Computed values

- Sc2AlN3 (I4/mmm, #139), [110] axis strained uniaxially by +1%: SevenNet-0+D3(BJ) (machine-learned potential) (remark: without LO-TO splitting) highest optical phonon frequency at Γ 721 cm⁻¹
- Nb2Co2CuAg (Pmma, #51): GGA-PBEsol mean density of states in a window of roughly ±0.4 eV centred on E_F 1.298 states/eV per atom, degree of spin polarisation around E_F -2.52 %, largest atomic spin magnetic moment 0.461 μ_B